First-principles data

amorphous InGaZnO4 (cooled at 270 K/ps), O atom (bonded to 3 Ga and 1 Zn; to 3 Ga without the defect; 3.79 Å from the defect) at an O vacancy (charge 0; the missing O was bonded to 1 In, 2 Ga and 1 Zn; nearest metals In at 1.2 Å, Ga at 1.7 Å, Ga at 2.3 Å, Zn at 2.6 Å and In at 3.6 Å) by DFT-r2SCAN (remark: such values missed their lab check; a learned potential made the glass) -> quadrupole coupling C_Q of ¹⁷O -4.14 MHz, field-gradient asymmetry η 0.77